When AuZnP3 [C2/m, monoclinic] is calculated with DFT (PBEsol), the calculated band gap is 0.00 eV.
We ran DFT (PBE) on LiBiTiSnO6 [R3, rhombohedral] and found that its calculated band gap is 2.14 eV.
When alpha-GeTe [R3m] (+1.6% biaxial strain in the (0001) plane) is calculated with GW (G₀W₀@PBE), the calculated band gap is 0.59 eV. Measurements on unstrained GeTe (R3m) find an optical gap of 0.5 eV.
We ran HSE06 hybrid DFT on Cu2InGaO4 [P-3m1, trigonal] ((0001) plane strained biaxially by +2.4%, remaining dimensions unchanged) and found that its calculated band gap is 1.48 eV.
We ran GLLB-SC on Li2ZnSnSe4 [I-4, tetragonal] ((001) plane strained biaxially by +2%, remaining dimensions unchanged) and found that its calculated band gap is 2.71 eV. When unstrained Li2ZnSnSe4 (monoclinic, Pc) is measured, the band gap is 2.0 eV.
We ran DFT-LDA on Sn5GeSi4 [Imm2] (-3% biaxial strain in the (001) plane, other dimensions held) (remark: doubtful: the gap is so narrow that the bands may be crossed or inverted) and found that its calculated band gap is 0.12 eV.
We ran vdW-DF-cx on VRuO4 [Cmmm, orthorhombic] and found that its calculated band gap is 0.00 eV.
When AlB3N3P [Imm2, orthorhombic] (external pressure of 6 GPa) is calculated with DFT (PBE), the calculated band gap is 0.95 eV.
We ran HSE06 hybrid DFT on Ti2N2S [Cmc2_1, orthorhombic] (external pressure of 2 GPa) and found that its calculated band gap is 2.31 eV.
When YGe2GaSe5 [P3m1, trigonal] (in the ScGe2GaSe5 lattice) is calculated with vdW-DF-cx, the calculated band gap is 0.00 eV.
When W2MoN3 [Imm2, orthorhombic] (Imm2 ordered phase, 50% dissimilar pairs) is calculated with DFT (PBEsol), the calculated band gap is 0.00 eV.
We ran HSE06@PBE on In3GaSe4 [P3m1, trigonal] and found that its calculated band gap is 0.83 eV.
We ran PW91 on a sheet of potassium iodide (KI) (in the TlI lattice) and found that its calculated band gap is 4.01 eV.
We ran HSE06@PBE on SnSi7C8 [Pm, monoclinic] and found that its calculated band gap is 2.46 eV.
When niobium pentoxide (Nb2O5) [Pmmn, orthorhombic] is calculated with AM05, the calculated band gap is 2.02 eV. Measurements on Nb2O5 (amorphous) find a band gap of 3.4 eV.
When titanium nitride (TiN) ((001) biaxial strain, ε = +0.75%) is calculated with revTPSS, the calculated band gap is 0.00 eV. Measurements on unstrained TiN (rock-salt (B1), Fm-3m) find a band gap of 0 eV (a metal, no gap).